Y2Sc2GaN5 (space group R-3m) by r2SCAN meta-GGA -> lattice parameter a 3.276 Å, unit-cell parameter c 39.57 Å
chalcopyrite copper aluminum disulfide (space group I-42d, no. 122), copper-site antimony, 1/10 substitution by r2SCAN meta-GGA -> lattice parameter a 5.356 Å, unit-cell parameter c 10.56 Å, ΔV/V (per-atom volumes) 3.157 %
AlNi6Ti (space group P4/mmm, no. 123) by r2SCAN meta-GGA -> lattice parameter a 3.564 Å, unit-cell parameter c 7.017 Å, crystallographic density Dx 7.954 g/cm3, average nearest-neighbor distance 2.493 Å, mean bond length at the Al site for 12-fold coordination 2.497 Å
Ta5Nb5C2N3 (space group P3m1), Ge substituting for C (site 1 of 2), 16.7% Ge by r2SCAN meta-GGA -> lattice parameter a 3.144 Å, unit-cell parameter c 24.51 Å, average distance from the impurity site to the 6 nearest atoms 2.405 Å, ΔV/V (per-atom volumes) 2.187 %
LiNaSiH6 (space group P312, no. 149) by r2SCAN meta-GGA -> lattice parameter a 4.654 Å, unit-cell parameter c 4.668 Å
La6Sb2AsTe3 (space group P-1, no. 2), lanthanum-site yttrium (next to 2 As, 1 Sb and 3 Te), 1/18 substitution by r2SCAN meta-GGA -> lattice parameter a 4.547 Å, cell parameter along the b axis 9.173 Å, unit-cell parameter c 10.22 Å, average distance from the impurity site to the 6 nearest atoms 3.156 Å, ΔV/V (per-atom volumes) -0.719 %
Ga2In3Sc3N8 (space group Cm, no. 8) by r2SCAN meta-GGA -> lattice parameter a 9.963 Å, cell parameter along the b axis 4.541 Å, unit-cell parameter c 9.152 Å
manganese tungstate (MnWO4) (space group Cmcm, no. 63) by HSE06 hybrid DFT (remark: not the ground state) -> lattice parameter a 5.867 Å, cell parameter along the b axis 8.863 Å, unit-cell parameter c 6.737 Å
Au3Cu2 (space group I4/mmm) by r2SCAN meta-GGA -> lattice parameter a 2.876 Å, unit-cell parameter c 18.31 Å, crystallographic density Dx 15.74 g/cm3, average nearest-neighbor distance 2.678 Å, shortest nearest-neighbor distance 2.675 Å
GaCuMg2S4 (space group I-42m, no. 121), sulfur-site selenium, 1/16 substitution by r2SCAN meta-GGA -> lattice parameter a 5.512 Å, unit-cell parameter c 10.95 Å, average distance from the impurity site to the 4 nearest atoms 2.478 Å, ΔV/V (per-atom volumes) 0.977 %
AlIrFeMn (space group R3m, no. 160), iron-site cobalt, 1/8 substitution by DFT (PBEsol) (remark: doubtful) -> lattice parameter a 4.116 Å, unit-cell parameter c 10.11 Å, average distance from the impurity site to the 8 nearest atoms 2.526 Å, ΔV/V (per-atom volumes) 0.176 %
IrSc3O6 (space group R-3, no. 148), scandium-site yttrium, 1/12 substitution by r2SCAN meta-GGA -> lattice parameter a 8.913 Å, unit-cell parameter c 10.40 Å, average distance from the impurity site to the 6 nearest atoms 2.244 Å, ΔV/V (per-atom volumes) 1.398 %
MgZn2S3 (space group Cm), Cd substituting for Zn, 1 in 10 by r2SCAN meta-GGA -> lattice parameter a 6.747 Å, cell parameter along the b axis 11.69 Å, unit-cell parameter c 3.892 Å, average distance from the impurity site to the 4 nearest atoms 2.522 Å, ΔV/V (per-atom volumes) 1.751 %
A15 niobium-tin, niobium-site gold, 1/24 substitution by r2SCAN meta-GGA -> lattice parameter a 5.300 Å, average distance from the impurity site to the 14 nearest atoms 3.115 Å, ΔV/V (per-atom volumes) -0.258 %
Cd2MgS2Se (space group Imm2, no. 44) by HSE06 hybrid DFT -> lattice parameter a 4.175 Å, cell parameter along the b axis 4.186 Å, unit-cell parameter c 17.64 Å, crystallographic density Dx 4.226 g/cm3, average nearest-neighbor distance 2.527 Å, shortest nearest-neighbor distance 2.471 Å
In5AlP6 (space group C2), Sn substituting for P (site 3 of 3), 1 in 18 by r2SCAN meta-GGA -> lattice parameter a 13.12 Å, cell parameter along the b axis 5.845 Å, unit-cell parameter c 8.326 Å, average distance from the impurity site to the 4 nearest atoms 2.712 Å, ΔV/V (per-atom volumes) 1.938 %
Al2ScCNO (space group R-3m, no. 166), oxygen-site chlorine, 1/8 substitution by r2SCAN meta-GGA -> lattice parameter a 3.231 Å, unit-cell parameter c 45.26 Å, mean separation between the doped site and its nearest neighbour (NN) 2.403 Å, ΔV/V (per-atom volumes) 2.235 %
cubic pyrochlore calcium pyroniobate, niobium-site rhodium, 1/8 substitution by r2SCAN meta-GGA -> lattice parameter a 10.40 Å, average distance from the impurity site to the 6 nearest atoms 1.952 Å, ΔV/V (per-atom volumes) -0.932 %
Cd4MgS3Se2 (space group Cm, no. 8), cadmium-site lead (site 4 of 4), 1/16 substitution by HSE06 hybrid DFT -> lattice parameter a 21.93 Å, cell parameter along the b axis 4.239 Å, unit-cell parameter c 5.973 Å, average distance from the impurity site to the 4 nearest atoms 2.838 Å, ΔV/V (per-atom volumes) 1.717 %
monoclinic BiBa2SbO6, bismuth-site hafnium, 1/4 substitution by r2SCAN meta-GGA -> lattice parameter a 10.43 Å, cell parameter along the b axis 6.023 Å, unit-cell parameter c 6.056 Å, average distance from the impurity site to the 6 nearest atoms 2.113 Å, ΔV/V (per-atom volumes) -1.224 %
ZnAuTi4C2 (space group P-6m2, no. 187), carbon-site silicon, 1/8 substitution by r2SCAN meta-GGA -> lattice parameter a 3.107 Å, unit-cell parameter c 13.62 Å, average distance from the impurity site to the 6 nearest atoms 2.332 Å, ΔV/V (per-atom volumes) 3.430 %
GeSi4 (space group I41/amd), Sn substituting for Ge, 1 in 10 by r2SCAN meta-GGA -> lattice parameter a 3.887 Å, unit-cell parameter c 27.49 Å, average distance from the impurity site to the 4 nearest atoms 2.535 Å, ΔV/V (per-atom volumes) 0.975 %
Al2CrTi3C2 (space group P3m1, no. 156) by r2SCAN meta-GGA -> lattice parameter a 2.996 Å, unit-cell parameter c 13.41 Å
HfSe (space group I41md), Bi substituting for Hf, 1 in 18 by r2SCAN meta-GGA -> lattice parameter a 3.584 Å, unit-cell parameter c 12.34 Å, average distance from the impurity site to the 6 nearest atoms 2.901 Å, ΔV/V (per-atom volumes) 2.404 %
Cu2AuPd2 (space group C2/m, no. 12) by r2SCAN meta-GGA -> lattice parameter a 8.326 Å, cell parameter along the b axis 3.913 Å, unit-cell parameter c 5.825 Å, crystallographic density Dx 12.60 g/cm3, average nearest-neighbor distance 2.624 Å, lattice parameter β (conventional cell) 131.8 °
CuTlS (space group P4/nmm, no. 129), sulfur-site chlorine, 1/8 substitution by r2SCAN+rVV10 -> lattice parameter a 3.905 Å, unit-cell parameter c 8.143 Å, average distance from the impurity site to the 4 nearest atoms 2.903 Å, ΔV/V (per-atom volumes) 1.149 %
Ta3Hf2Si4 (space group P21/c, no. 14) by r2SCAN meta-GGA -> lattice parameter a 6.822 Å, cell parameter along the b axis 6.817 Å, unit-cell parameter c 6.663 Å, crystallographic density Dx 11.50 g/cm3, average nearest-neighbor distance 2.553 Å, lattice parameter β (conventional cell) 109.4 °
Zr2PdS4 (space group I41/amd) by DFT (PBEsol) -> lattice parameter a 7.391 Å, unit-cell parameter c 10.36 Å
Mg3V2O8 (space group Cmce), Ge substituting for V, 1 in 4 by r2SCAN meta-GGA -> lattice parameter a 6.070 Å, cell parameter along the b axis 11.33 Å, unit-cell parameter c 8.336 Å, average distance from the impurity site to the 4 nearest atoms 1.766 Å, ΔV/V (per-atom volumes) 0.292 %
Pt2Ni2Cu5Al (space group C2), Au substituting for Cu (next to 2 Al, 6 Cu, 2 Ni and 2 Pt), 1 in 15 by r2SCAN meta-GGA -> lattice parameter a 4.474 Å, cell parameter along the b axis 13.10 Å, unit-cell parameter c 4.537 Å, average distance from the impurity site to the 12 nearest atoms 2.665 Å, ΔV/V (per-atom volumes) 1.681 %
pentatitanium trisilicide (Ti5Si3) (space group P63/mcm, no. 193), silicon-site tin, 1/12 substitution by r2SCAN meta-GGA -> lattice parameter a 7.490 Å, unit-cell parameter c 5.146 Å, average distance from the impurity site to the 11 nearest atoms 2.809 Å, ΔV/V (per-atom volumes) 2.004 %
rock-salt scandium nitride (space group Fm-3m, no. 225), scandium-site yttrium, 1/27 substitution by r2SCAN meta-GGA -> lattice parameter a 4.515 Å, average distance from the impurity site to the 6 nearest atoms 2.325 Å, ΔV/V (per-atom volumes) 1.121 %